Calculated properties

| Crystal | Symmetry | System | Theory | γ_surf [J/m^2] |
|---|---|---|---|---|
| As4NbTa (010) surface | No. 8 | 5.1 Å thick film | r2SCAN meta-GGA | 1.74 |